Simulation summary

O vacancy with Mg in place of Hf beside it near the interface of amorphous HfO2 on amorphous SiO2, 0.3 Å from interface 1 on the amorphous HfO₂ side by r2SCAN (remark: one site in one model; a metastable level in HSE06; the same calculation in HSE06 missed its lab check) => transition level above valence band of amorphous HfO2 (-1/-2) 2.87 eV